Formula, Symmetry, System, Method, Result
monoclinic Ca3PdCu, P21/m, (001) surface, r²SCAN, workfunction 2.78 eV
Ti3NbAl2, P-3m1, -, r²SCAN, V/N 16.6 Å³/atom
tetragonal Y5Al3C4, P4/mbm, -, r²SCAN, degree of elongation of the equilibrium particle shape 1.03; equilibrium crystal shape (ECS) flatness 1; surface area fraction of the dominant form on the equilibrium crystal shape 34 %; area-averaged γ of the equilibrium crystal shape (ECS) 1.478 J/m^2; formation energy at a particle size of 5 nm -0.320 eV per atom; sphericity of the equilibrium crystal shape 0.95
monoclinic Sc3SiS2, C2/m, (10-1) surface, r²SCAN, surface energy 0.73 J/m^2
orthorhombic SrZr2N3, Pnma, -, r²SCAN, magnetic moment per atom 0.00 μB per atom
rhombohedral BiScO3, R3c, -, r²SCAN, crystal density 7.27 g cm⁻³; atomization energy per atom 5.51 eV per atom
monoclinic Rb2TeSe4, C2/m, -, r²SCAN+rVV10, hydrogenic donor ionization energy E_D 84.9 meV; donor Bohr radius 6.0 Å; ε_static (point-charge screening) 13.4
tetragonal La6Sn3N2, I4/mmm, -, r²SCAN, bulk modulus B 57 GPa